| Crystal | Symmetry | Case | Functional | Remark | Result |
|---|---|---|---|---|---|
| CuRu2Ti3 | P-3m1, trigonal | on the lattice of Ti3Co2Cu | DFT-LDA | - | density of states N(E) averaged over approximately E_F ± 0.2 eV 0.582 states/eV per atom |
| NiIrPt | P3m1, trigonal | on the lattice of PtCoNi | AM05 | - | density of states N(E) averaged over approximately E_F ± 0.2 eV 1.605 states/eV per atom |
| IrRu7 | Fm-3m | +1.5% shear strain between [110] and [001] | DFT (r2SCAN) | - | density of states N(E) averaged over approximately E_F ± 0.2 eV 0.966 states/eV per atom; elastic strain energy 2.613 meV/atom; τ_shear 4.032 GPa |
| SnCoTa | P-62m, hexagonal | - | OFR2 | doubtful: the average over energy may be far from the value at the Fermi level itself, and can even change the other way | density of states N(E) averaged over approximately E_F ± 0.2 eV 0.653 states/eV per atom |
| SnCuPd2 | P4/mmm, tetragonal | - | DFT-LDA | - | density of states N(E) averaged over approximately E_F ± 0.2 eV 0.391 states/eV per atom; avg. Fermi velocity v_F 6.797 10⁵ m/s |
| LaSrZn2Sn2 | P-3m1 | - | DFT (PBEsol) | - | density of states N(E) averaged over approximately E_F ± 0.2 eV 0.384 states/eV per atom |
| TaHf2Se4Te2 | C2/m, monoclinic | +2.25% shear strain between [010] and [001] | MS0 | - | density of states N(E) averaged over approximately E_F ± 0.2 eV 0.362 states/eV per atom |
| CuSbSe | Pmn21, orthorhombic | - | DFT (r2SCAN) | - | density of states N(E) averaged over approximately E_F ± 0.2 eV 0.330 states/eV per atom |